Calculated properties

## amorphous In-Ga-Zn oxide (In:Ga:Zn = 1:4:1), Ga atom (bonded to 4 O; 3.53 Å from the defect) at interstitial H (charge +1; as a hydroxyl; nearest metals In at 2.5 Å, In at 2.7 Å, Ga at 3.0 Å, In at 3.2 Å and In at 3.3 Å)
r2SCAN results
remark: not checked against measurements; a learned potential made the glass; without the cell's charged background, about 0.2 eV higher per unit of positive charge; with the core hole its sign may differ
ΔEB(Ga 1s, initial state) with respect to the pristine-film Ga average: -0.05 eV
initial-state Ga 1s core-level binding energy shift relative to the same atom in the defect-free structure: 0.22 eV

## amorphous InGaZnO4 (cooled at 3 K/ps), Ga atom (bonded to 5 O; 2.92 Å from the defect) at an O vacancy holding one H (charge -1; as H on metal; the missing O was bonded to 3 In; nearest metals In at 1.6 Å, In at 2.1 Å, In at 2.2 Å, Ga at 2.9 Å and Ga at 3.5 Å)
r2SCAN results
remark: not checked against measurements; a learned potential made the glass; metals trap two of the electrons, and in HSE06 such forms are almost never as stable as charge +1; without the cell's charged background, about 0.2 eV higher per unit of positive charge; with the core hole its sign may differ
ΔEB(Ga 1s, initial state) with respect to the pristine-film Ga average: 0.06 eV
initial-state Ga 1s core-level binding energy shift relative to the same atom in the defect-free structure: 0.17 eV

## amorphous In-Ga-Zn oxide (In:Ga:Zn = 2:3:1), Ga atom (bonded to 4 O; 3.42 Å from the defect) at an O vacancy holding one H (charge +1; as H on metal; the missing O was bonded to 1 In and 2 Ga; nearest metals Ga at 1.8 Å, In at 2.2 Å, Ga at 2.9 Å, Ga at 3.4 Å and Ga at 3.6 Å)
r2SCAN results
remark: not checked against measurements; a learned potential made the glass; includes a lasting rearrangement of the glass; without the cell's charged background, about 0.2 eV higher per unit of positive charge; with the core hole its sign may differ
ΔEB(Ga 1s, initial state) with respect to the pristine-film Ga average: -0.20 eV
initial-state Ga 1s core-level binding energy shift relative to the same atom in the defect-free structure: 0.00 eV

## In-Ga-O in the amorphous phase (In:Ga at. ratio 1:2), Ga atom (bonded to 4 O; 3.51 Å from the defect) at interstitial H (charge +1; as a hydroxyl; nearest metals Ga at 2.4 Å, In at 2.5 Å, Ga at 2.6 Å, In at 2.7 Å and Ga at 2.8 Å)
r2SCAN results
remark: not checked against measurements; a learned potential made the glass; without the cell's charged background, about 0.2 eV higher per unit of positive charge; with the core hole its sign may differ
ΔEB(Ga 1s, initial state) with respect to the pristine-film Ga average: -0.02 eV
initial-state Ga 1s core-level binding energy shift relative to the same atom in the defect-free structure: 0.06 eV

## a-In–Ga–Zn–O with cation ratio In:Ga:Zn = 1:3:6, Ga atom (bonded to 4 O; 3.67 Å from the defect) at interstitial H (charge +1; as a hydroxyl; nearest metals Ga at 2.4 Å, In at 2.6 Å, In at 2.6 Å, Zn at 2.7 Å and Zn at 2.9 Å)
r2SCAN results
remark: not checked against measurements; a learned potential made the glass; without the cell's charged background, about 0.2 eV higher per unit of positive charge; with the core hole its sign may differ
ΔEB(Ga 1s, initial state) with respect to the pristine-film Ga average: 0.05 eV
initial-state Ga 1s core-level binding energy shift relative to the same atom in the defect-free structure: 0.13 eV

## a-In–Ga–Zn–O with cation ratio In:Ga:Zn = 2:1:2, Ga atom (bonded to 4 O; to 5 O without the defect; 2.69 Å from the defect) at an O vacancy holding one H (charge -1; as H on metal; the missing O was bonded to 2 In and 2 Zn; nearest metals Zn at 2.0 Å, In at 2.1 Å, In at 2.3 Å, Zn at 2.4 Å and Ga at 2.7 Å)
r2SCAN results
remark: not checked against measurements; a learned potential made the glass; it may ionize in a larger cell; metals trap two of the electrons, and in HSE06 such forms are almost never as stable as charge +1; without the cell's charged background, about 0.2 eV higher per unit of positive charge; with the core hole its sign may differ
ΔEB(Ga 1s, initial state) with respect to the pristine-film Ga average: 0.18 eV
initial-state Ga 1s core-level binding energy shift relative to the same atom in the defect-free structure: 0.20 eV

## amorphous Ga₂O₃, Ga atom (bonded to 5 O; to 4 O without the defect; 3.61 Å from the defect) at interstitial H (charge -1; as a hydroxyl; nearest metals Ga at 2.4 Å, Ga at 2.4 Å, Ga at 2.8 Å, Ga at 3.0 Å and Ga at 3.3 Å)
r2SCAN results
remark: not checked against measurements; a learned potential made the glass; metals trap two of the electrons, and in HSE06 such forms are almost never as stable as charge +1; includes a lasting rearrangement of the glass; without the cell's charged background, about 0.2 eV higher per unit of positive charge; with the core hole its sign may differ
ΔEB(Ga 1s, initial state) with respect to the pristine-film Ga average: 0.12 eV
initial-state Ga 1s core-level binding energy shift relative to the same atom in the defect-free structure: -0.12 eV

## Ga-Zn-O in the amorphous phase (Ga:Zn at. ratio 2:1), Ga atom (bonded to 4 O; 2.80 Å from the defect) at an O vacancy holding two H (charge +2; as one H on metal and a hydroxyl; the missing O was bonded to 3 Ga; nearest metals Ga at 1.6 Å, Ga at 2.0 Å, Ga at 2.3 Å, Zn at 3.1 Å and Ga at 3.2 Å)
r2SCAN results
remark: not checked against measurements; a learned potential made the glass; without the cell's charged background, about 0.2 eV higher per unit of positive charge; with the core hole its sign may differ
ΔEB(Ga 1s, initial state) with respect to the pristine-film Ga average: 0.63 eV
initial-state Ga 1s core-level binding energy shift relative to the same atom in the defect-free structure: 0.38 eV

## a-In–Ga–Zn–O with cation ratio In:Ga:Zn = 1:2:1, Ga atom (bonded to 4 O; 3.91 Å from the defect) at an O vacancy (charge +2; the missing O was bonded to 1 In, 1 Ga and 1 Zn; nearest metals Zn at 2.1 Å, Ga at 2.7 Å, In at 2.9 Å, Zn at 3.4 Å and Ga at 3.5 Å)
r2SCAN results
remark: not checked against measurements; a learned potential made the glass; includes a lasting rearrangement of the glass; without the cell's charged background, about 0.2 eV higher per unit of positive charge; with the core hole its sign may differ
ΔEB(Ga 1s, initial state) with respect to the pristine-film Ga average: 0.07 eV
initial-state Ga 1s core-level binding energy shift relative to the same atom in the defect-free structure: 0.18 eV

## amorphous In-Ga-Zn oxide (In:Ga:Zn = 4:2:3), Ga atom (bonded to 4 O; to 5 O without the defect; 2.11 Å from the defect) at an O vacancy (charge +2; the missing O was bonded to 2 In, 1 Ga and 1 Zn; nearest metals Ga at 2.1 Å, In at 2.4 Å, In at 2.5 Å, Zn at 2.7 Å and In at 3.0 Å)
r2SCAN results
remark: not checked against measurements; a learned potential made the glass; without the cell's charged background, about 0.2 eV higher per unit of positive charge; with the core hole its sign may differ
ΔEB(Ga 1s, initial state) with respect to the pristine-film Ga average: 0.41 eV
initial-state Ga 1s core-level binding energy shift relative to the same atom in the defect-free structure: 0.46 eV

## a-In–Ga–Zn–O with cation ratio In:Ga:Zn = 2:1:1, Ga atom (neighbours O at 1.84, 1.85 and 1.91 Å; H at 1.62 Å; nearest metal Zn at 2.69 Å; 1.62 Å from the defect) at an O vacancy holding one H (charge +1; as H on metal; the missing O was bonded to 2 Ga and 1 Zn; nearest metals Ga at 1.8 Å, Zn at 1.9 Å, Ga at 2.6 Å, Ga at 2.7 Å and Ga at 3.7 Å)
r2SCAN results
remark: not checked against measurements; a learned potential made the glass; without the cell's charged background, about 0.2 eV higher per unit of positive charge; with the core hole its sign may differ
ΔEB(Ga 1s, initial state) with respect to the pristine-film Ga average: 0.38 eV
initial-state Ga 1s core-level binding energy shift relative to the same atom in the defect-free structure: 0.28 eV

## In-Ga-O in the amorphous phase (In:Ga at. ratio 1:5), Ga atom (with a share of the trapped electrons; neighbours O at 1.84, 1.90 and 1.94 Å; nearest metal Ga at 2.55 Å; 4.61 Å from the defect) at an O vacancy holding one H (charge -1; as H on metal; the missing O was bonded to 3 Ga; nearest metals Ga at 2.1 Å, Ga at 2.2 Å, Ga at 2.3 Å, Ga at 3.1 Å and Ga at 3.7 Å)
r2SCAN results
remark: not checked against measurements; a learned potential made the glass; metals trap two of the electrons, and in HSE06 such forms are almost never as stable as charge +1; includes a lasting rearrangement of the glass; without the cell's charged background, about 0.2 eV higher per unit of positive charge; with the core hole its sign may differ
ΔEB(Ga 1s, initial state) with respect to the pristine-film Ga average: 0.14 eV
initial-state Ga 1s core-level binding energy shift relative to the same atom in the defect-free structure: 0.10 eV

## Ga-Zn-O in the amorphous phase (Ga:Zn at. ratio 1:1), Ga atom (bonded to 6 O; to 5 O without the defect; 3.49 Å from the defect) at an O vacancy (charge 0; the missing O was bonded to 1 Ga and 2 Zn; nearest metals Ga at 1.4 Å, Zn at 1.6 Å, Zn at 2.2 Å, Ga at 3.1 Å and Ga at 3.5 Å)
r2SCAN results
remark: not checked against measurements; a learned potential made the glass; with the core hole its sign may differ
ΔEB(Ga 1s, initial state) with respect to the pristine-film Ga average: -0.09 eV
initial-state Ga 1s core-level binding energy shift relative to the same atom in the defect-free structure: 0.04 eV

## amorphous In-Ga-Zn oxide (In:Ga:Zn = 5:1:3), Ga atom (bonded to 5 O; 3.87 Å from the defect) at an O vacancy holding two H (charge 0; as two H on metals; the missing O was bonded to 3 In and 1 Zn; nearest metals In at 1.9 Å, In at 2.5 Å, In at 2.5 Å, Zn at 2.6 Å and In at 3.6 Å)
r2SCAN results
remark: not checked against measurements; a learned potential made the glass; with the core hole its sign may differ
ΔEB(Ga 1s, initial state) with respect to the pristine-film Ga average: 0.10 eV
initial-state Ga 1s core-level binding energy shift relative to the same atom in the defect-free structure: 0.03 eV

## amorphous Ga-Zn oxide (Ga:Zn = 5:1), Ga atom (bonded to 4 O; 2.27 Å from the defect) at an O vacancy (charge +2; the missing O was bonded to 3 Ga; nearest metals Ga at 2.3 Å, Ga at 2.3 Å, Ga at 2.6 Å, Ga at 2.8 Å and Ga at 3.5 Å)
r2SCAN results
remark: not checked against measurements; a learned potential made the glass; without the cell's charged background, about 0.2 eV higher per unit of positive charge; with the core hole its sign may differ
ΔEB(Ga 1s, initial state) with respect to the pristine-film Ga average: 0.34 eV
initial-state Ga 1s core-level binding energy shift relative to the same atom in the defect-free structure: 0.16 eV

## a-In–Ga–Zn–O with cation ratio In:Ga:Zn = 1:1:4, Ga atom (bonded to 4 O; 3.97 Å from the defect) (the higher in shift of 2 such) at an O vacancy holding one H (charge -1; as H on metal; the missing O was bonded to 4 Zn; nearest metals Zn at 1.5 Å, Zn at 1.7 Å, In at 2.1 Å, Zn at 2.7 Å and Zn at 3.3 Å)
r2SCAN results
remark: not checked against measurements; a learned potential made the glass; it may ionize in a larger cell; metals trap two of the electrons, and in HSE06 such forms are almost never as stable as charge +1; without the cell's charged background, about 0.2 eV higher per unit of positive charge; with the core hole its sign may differ
ΔEB(Ga 1s, initial state) with respect to the pristine-film Ga average: -0.02 eV
initial-state Ga 1s core-level binding energy shift relative to the same atom in the defect-free structure: -0.20 eV